AlB2-type HfB2 in P6/mmm, Rh substituting for Hf, 1 in 8 by r²SCAN → average DOS within approximately ±0.4 eV of the Fermi level 0.199 states/eV per atom
manganese mononitride (MnN) in Fm-3m, Br incorporated on the N sublattice, 1/16 substitution by PBEsol (remark: not the ground state) → average DOS within approximately ±0.4 eV of the Fermi level 0.707 states/eV per atom, spin polarization around the Fermi energy -0.89 %, total spin magnetic moment of the cell 42.66 μ_B, maximum local spin moment 2.694 μ_B
Ti3AlC in Pm-3m, V substituting for Ti, 1 in 24 by OFR2 → average DOS within approximately ±0.4 eV of the Fermi level 0.721 states/eV per atom
In4Pd3Pt in R3, neutral antisite Pd on the In sublattice (next to 6 In, 6 Pd and 1 Pt), calculated in a cell of 32 atoms by r²SCAN → average DOS within approximately ±0.4 eV of the Fermi level 0.377 states/eV per atom
Ti4Hf4C5 in R3m, Si incorporated on the C sublattice (site 3 of 3), 1/10 substitution by PBEsol → average DOS within approximately ±0.4 eV of the Fermi level 0.501 states/eV per atom
Nb2Mn3Pt in P63/mmc, Pd substituting for Pt, 1 in 6 by HSE06 → average DOS within approximately ±0.4 eV of the Fermi level 0.567 states/eV per atom
Sc6Se2S3 in C2/m by r²SCAN → average DOS within approximately ±0.4 eV of the Fermi level 0.517 states/eV per atom
InFe4Ti in F-43m, W incorporated on the Ti sublattice, 1/4 substitution by rVV10 (remark: doubtful) → average DOS within approximately ±0.4 eV of the Fermi level 0.843 states/eV per atom, spin polarization around the Fermi energy -3.07 %, total spin magnetic moment of the cell 25.59 μ_B, maximum local spin moment 1.886 μ_B
SnIn3Pd12 in P4/mmm, Pb incorporated on the In sublattice (site 1 of 2), 1/6 substitution by AM05 → average DOS within approximately ±0.4 eV of the Fermi level 0.713 states/eV per atom
AgPdSrSi2 in I-4m2, La incorporated on the Sr sublattice, 1/5 substitution by HISS → average DOS within approximately ±0.4 eV of the Fermi level 0.319 states/eV per atom
PdFeNb2 in P4/mmm by HSE06 → average DOS within approximately ±0.4 eV of the Fermi level 0.716 states/eV per atom
Sn7LiRh4 in Imma, pair in the far arrangement by LDA → average DOS within approximately ±0.4 eV of the Fermi level 0.439 states/eV per atom
AlInAg2Pd2Zr2 in P-4m2, neutral antisite In on the Pd sublattice, calculated in a cell of 32 atoms by SCAN+rVV10 → average DOS within approximately ±0.4 eV of the Fermi level 0.319 states/eV per atom
WNbS4 in P1, neutral W-site vacancy, calculated in a cell of 36 atoms by HSE06+D3(BJ) → average DOS within approximately ±0.4 eV of the Fermi level 0.396 states/eV per atom
Al3CuTi2 in P3m1, neutral Ti-site vacancy (next to 6 Al and 6 Ti), calculated in a cell of 24 atoms by r²SCAN → average DOS within approximately ±0.4 eV of the Fermi level 0.671 states/eV per atom
Mo7W in R-3m, neutral W-site vacancy, calculated in a cell of 32 atoms by PBEsol (remark: doubtful) → average DOS within approximately ±0.4 eV of the Fermi level 0.609 states/eV per atom
Hf3Ta2NbC6 in P3m1, Sc substituting for Ta (site 1 of 2), 1 in 6 by OFR2 → average DOS within approximately ±0.4 eV of the Fermi level 0.252 states/eV per atom
Zr3Ge2 in P4/mbm, neutral Ge-site vacancy, calculated in a cell of 30 atoms by PBEsol → average DOS within approximately ±0.4 eV of the Fermi level 0.796 states/eV per atom
Au4Cu5Ti in C2/m by PBEsol → average DOS within approximately ±0.4 eV of the Fermi level 0.393 states/eV per atom, ΔH_mix relative to TiAu9 (C2/m) and TiCu9 (C2/m) -54.98 meV atom⁻¹
Ti6ZrN7 in R-3m by SOGGA → average DOS within approximately ±0.4 eV of the Fermi level 0.398 states/eV per atom
Ti5Si3O in P6_3/mcm by HSE06 → average DOS within approximately ±0.4 eV of the Fermi level 0.368 states/eV per atom
RuLiO3 in R-3c, Na incorporated on the Li sublattice, 1/8 substitution by PBEsol (remark: doubtful: a missing or small moment may come from starting with too little spin, or none) → average DOS within approximately ±0.4 eV of the Fermi level 0.622 states/eV per atom
AlZn4Ca2Ge3 in P-4m2, neutral Ge-site vacancy (4-fold site), calculated in a cell of 40 atoms by r2SCAN+SOC → average DOS within approximately ±0.4 eV of the Fermi level 0.208 states/eV per atom
Pd9MnSc2 in P4/mmm, Lu incorporated on the Sc sublattice, 1/4 substitution by PBEsol → average DOS within approximately ±0.4 eV of the Fermi level 0.761 states/eV per atom, spin polarization around the Fermi energy 6.24 %, total spin magnetic moment of the cell 8.01 μ_B, maximum local spin moment 3.802 μ_B
TiNbWRu in Pmmm, neutral W vacancy, 32-atom cell by HSE06 → average DOS within approximately ±0.4 eV of the Fermi level 0.535 states/eV per atom
Ti5Pt3 in Cmmm by vdW-DF3-opt2 → average DOS within approximately ±0.4 eV of the Fermi level 1.309 states/eV per atom
AlCu7 in Fm-3m, neutral Cu-site vacancy (next to 2 Al and 10 Cu), calculated in a cell of 32 atoms by MS-B86bl → average DOS within approximately ±0.4 eV of the Fermi level 0.297 states/eV per atom
beta-wolfram, substitutional Mo impurity (12-fold site), 1/32 substitution by PBEsol → average DOS within approximately ±0.4 eV of the Fermi level 0.448 states/eV per atom
Al4NAs3 in C2, neutral Al-site vacancy (next to 4 As), calculated in a cell of 48 atoms by BEEF-vdW → average DOS within approximately ±0.4 eV of the Fermi level 0.146 states/eV per atom
monoclinic Nb6C5 in C2/m, Bi substituting for Nb (site 2 of 2), 1 in 18 by BEEF-vdW → average DOS within approximately ±0.4 eV of the Fermi level 0.340 states/eV per atom
VW3S7Se in P3m1, Br incorporated on the Se sublattice, 1/4 substitution by r²SCAN → average DOS within approximately ±0.4 eV of the Fermi level 0.167 states/eV per atom, spin polarization around the Fermi energy -38.89 %, total spin magnetic moment of the cell 3.219 μ_B, maximum local spin moment 0.787 μ_B
Al4CuCo3 in P4/mmm, neutral Al-site vacancy (13-fold site), calculated in a cell of 32 atoms by HSE06 → average DOS within approximately ±0.4 eV of the Fermi level 0.186 states/eV per atom